B2 RuGa (biaxially strained by -1.5% in the (001) plane) was studied in PBEsol+DMFT, where its largest persistent d-electron local moment in the paramagnet equals 0.160 Bohr magnetons, its maximum short-time (τ = 0) d-shell moment equals 1.463 Bohr magnetons and its quasiparticle mass enhancement equals 1.229.
NbMn8Co3 [P3m1] was studied in PBEsol+DMFT, where its largest persistent d-electron local moment in the paramagnet equals 0.588 Bohr magnetons, its maximum short-time (τ = 0) d-shell moment equals 2.086 Bohr magnetons and its quasiparticle mass enhancement equals 1.654.
Cr2PdTe6 [P-31m] (under 8 GPa) was studied in PBEsol+DMFT, where its largest persistent d-electron local moment in the paramagnet equals 2.836 Bohr magnetons and its maximum short-time (τ = 0) d-shell moment equals 3.155 Bohr magnetons.
Zr2CrWTa4C8 [P-1] (biaxially strained by -1.5% in the (001) plane) was studied in PBEsol+DMFT, where its largest persistent d-electron local moment in the paramagnet equals 1.387 Bohr magnetons, its maximum short-time (τ = 0) d-shell moment equals 2.309 Bohr magnetons and its quasiparticle mass enhancement equals 1.958.
Within PBEsol+DMFT, Co2Rh3Pt2 [C2/m] is found to have a largest persistent d-electron local moment in the paramagnet of 1.228 Bohr magnetons, a maximum short-time (τ = 0) d-shell moment of 1.810 Bohr magnetons and a quasiparticle mass enhancement of 2.160.
Within PBEsol+DMFT, MgCu5S5Se [P3m1] (biaxially strained by -0.75% in the (0001) plane) is found to have a largest persistent d-electron local moment in the paramagnet of 0.037 Bohr magnetons, a maximum short-time (τ = 0) d-shell moment of 0.565 Bohr magnetons and a quasiparticle mass enhancement of 1.036.
IrRu5 [Cmmm] was studied in PBEsol+DMFT, where its largest persistent d-electron local moment in the paramagnet equals 0.124 Bohr magnetons, its maximum short-time (τ = 0) d-shell moment equals 1.586 Bohr magnetons and its quasiparticle mass enhancement equals 1.181.
Fe2Co3Ga [Cmmm] was studied in PBEsol+DMFT, where its largest persistent d-electron local moment in the paramagnet equals 2.458 Bohr magnetons and its maximum short-time (τ = 0) d-shell moment equals 2.700 Bohr magnetons.
Ti3Pd3Si2Ge [P-6] was studied in PBEsol+DMFT, where its largest persistent d-electron local moment in the paramagnet equals 0.141 Bohr magnetons, its maximum short-time (τ = 0) d-shell moment equals 1.641 Bohr magnetons and its quasiparticle mass enhancement equals 1.175.
Pd6FeAl2 [Fmmm] was studied in PBEsol+DMFT, where its largest persistent d-electron local moment in the paramagnet equals 2.870 Bohr magnetons and its maximum short-time (τ = 0) d-shell moment equals 2.981 Bohr magnetons.
Within PBEsol+DMFT, CoNi2InSb [P-6m2] (+1.5% uniaxial strain along [1-100]) is found to have a largest persistent d-electron local moment in the paramagnet of 0.236 Bohr magnetons, a maximum short-time (τ = 0) d-shell moment of 1.352 Bohr magnetons and a quasiparticle mass enhancement of 1.482.
Ni5PbAs [P4/mmm] was studied in PBEsol+DMFT, where its largest persistent d-electron local moment in the paramagnet equals 0.075 Bohr magnetons, its maximum short-time (τ = 0) d-shell moment equals 0.980 Bohr magnetons and its quasiparticle mass enhancement equals 1.429.
La2PdZnAs2O2 [P-4m2] was studied in PBEsol+DMFT, where its largest persistent d-electron local moment in the paramagnet equals 0.057 Bohr magnetons, its maximum short-time (τ = 0) d-shell moment equals 0.768 Bohr magnetons and its quasiparticle mass enhancement equals 1.024.
TiMnCoGa [F-43m] (biaxially strained by -2.4% in the (001) plane) was studied in PBEsol+DMFT, where its largest persistent d-electron local moment in the paramagnet equals 1.149 Bohr magnetons, its maximum short-time (τ = 0) d-shell moment equals 2.114 Bohr magnetons and its quasiparticle mass enhancement equals 1.918.
Zr2Fe2RhPdAl2 [P-4m2] (using the Ti2Fe2RhPdAl2 cell parameters) was studied in PBEsol+DMFT, where its largest persistent d-electron local moment in the paramagnet equals 0.298 Bohr magnetons, its maximum short-time (τ = 0) d-shell moment equals 1.656 Bohr magnetons and its quasiparticle mass enhancement equals 1.367.
Nb2RuCo3 [R-3m] was studied in PBEsol+DMFT, where its largest persistent d-electron local moment in the paramagnet equals 0.312 Bohr magnetons, its maximum short-time (τ = 0) d-shell moment equals 1.753 Bohr magnetons and its quasiparticle mass enhancement equals 1.398.
Ti2TaV3C4 [P-3m1] (under 16 GPa) was studied in PBEsol+DMFT, where its largest persistent d-electron local moment in the paramagnet equals 0.459 Bohr magnetons, its maximum short-time (τ = 0) d-shell moment equals 1.826 Bohr magnetons and its quasiparticle mass enhancement equals 1.397.
Within PBEsol+DMFT, CoPt12Ni3 [P4/mmm] is found to have a largest persistent d-electron local moment in the paramagnet of 1.712 Bohr magnetons, a maximum short-time (τ = 0) d-shell moment of 1.970 Bohr magnetons and a quasiparticle mass enhancement of 2.283.
Within PBEsol+DMFT, Fe6InGa3Al2 [Cm] is found to have a largest persistent d-electron local moment in the paramagnet of 1.584 Bohr magnetons, a maximum short-time (τ = 0) d-shell moment of 2.150 Bohr magnetons and a quasiparticle mass enhancement of 4.254.
FeCo2B [Pnma] (biaxially strained by -1% in the (100) plane) was studied in PBEsol+DMFT, where its largest persistent d-electron local moment in the paramagnet equals 1.579 Bohr magnetons, its maximum short-time (τ = 0) d-shell moment equals 2.237 Bohr magnetons and its quasiparticle mass enhancement equals 2.526.
Fe4Ti3Si [Im-3m] was studied in PBEsol+DMFT, where its largest persistent d-electron local moment in the paramagnet equals 0.059 Bohr magnetons, its maximum short-time (τ = 0) d-shell moment equals 1.642 Bohr magnetons and its quasiparticle mass enhancement equals 1.275.
Within PBEsol+DMFT, Rb3MnCl5 [I4/mcm] is found to have a largest persistent d-electron local moment in the paramagnet of 4.836 Bohr magnetons and a maximum short-time (τ = 0) d-shell moment of 4.852 Bohr magnetons.
copper monosulfide (CuS) [R3m] was studied in PBEsol+DMFT, where its largest persistent d-electron local moment in the paramagnet equals 0.014 Bohr magnetons, its maximum short-time (τ = 0) d-shell moment equals 0.411 Bohr magnetons and its quasiparticle mass enhancement equals 1.006.
Within PBEsol+DMFT, Mn3Al5 [Cmmm] (biaxially strained by -0.75% in the (001) plane) is found to have a largest persistent d-electron local moment in the paramagnet of 2.264 Bohr magnetons and a maximum short-time (τ = 0) d-shell moment of 2.754 Bohr magnetons.
Within PBEsol+DMFT, Mg2Zr2Mn [I4/mmm] (-3% uniaxial strain along [110]) is found to have a largest persistent d-electron local moment in the paramagnet of 0.258 Bohr magnetons, a maximum short-time (τ = 0) d-shell moment of 1.859 Bohr magnetons and a quasiparticle mass enhancement of 1.109.
Within PBEsol+DMFT, TiAl2 [Cmmm] (at 4.5 GPa) is found to have a largest persistent d-electron local moment in the paramagnet of 0.110 Bohr magnetons, a maximum short-time (τ = 0) d-shell moment of 1.651 Bohr magnetons and a quasiparticle mass enhancement of 1.150.
Within PBEsol+DMFT, V2Nb2O7 [C2/m] is found to have a largest persistent d-electron local moment in the paramagnet of 2.924 Bohr magnetons and a maximum short-time (τ = 0) d-shell moment of 3.004 Bohr magnetons.
Within PBEsol+DMFT, LaFe4Al8 [I4/mmm] (-0.75% biaxial strain in the (001) plane) is found to have a largest persistent d-electron local moment in the paramagnet of 1.044 Bohr magnetons, a maximum short-time (τ = 0) d-shell moment of 1.950 Bohr magnetons and a quasiparticle mass enhancement of 2.665.
Within PBEsol+DMFT, cubic BaFeO3 (+2.4% strain applied along the [001] axis) is found to have a largest persistent d-electron local moment in the paramagnet of 3.822 Bohr magnetons and a maximum short-time (τ = 0) d-shell moment of 3.975 Bohr magnetons.
Ni7Zn [Fm-3m] was studied in PBEsol+DMFT, where its largest persistent d-electron local moment in the paramagnet equals 0.247 Bohr magnetons, its maximum short-time (τ = 0) d-shell moment equals 1.023 Bohr magnetons and its quasiparticle mass enhancement equals 2.076.
Within PBEsol+DMFT, FeCu12In3 [P4/mmm] is found to have a largest persistent d-electron local moment in the paramagnet of 2.460 Bohr magnetons and a maximum short-time (τ = 0) d-shell moment of 2.660 Bohr magnetons.
Within PBEsol+DMFT, La3NbSb5 [P6_3/mcm] is found to have a largest persistent d-electron local moment in the paramagnet of 0.227 Bohr magnetons, a maximum short-time (τ = 0) d-shell moment of 1.756 Bohr magnetons and a quasiparticle mass enhancement of 1.076.